[r²SCAN with spin-orbit coupling] tetragonal BeZnSe2 (space group #122): CBM spin splitting (r2SCAN) = 0.000 meV, Rashba parameter at the conduction band minimum (r2SCAN) = 0.02 eV Å, r2SCAN VBM valley splitting = 0.000 meV